DFT results

Pt3 Sc2 Ti1(111) surface [#123] by GGA-PBEsol -> E_surf 1.51 J m⁻²
Ag1 Ga1 Y2(110) surface [#225] by r2SCAN meta-GGA -> E_surf 1.14 J m⁻²